Calculated properties

Compound & Space group & Functional & Remark & E_mix (ref. AgAuP2O4 and AgAuAs2O4, both Pm) [meV/atom] \\
\hline
Ag2As3Au2O8P & Pm & OFR2 & doubtful: it includes the strain energy of another functional's geometry & 5.302 \\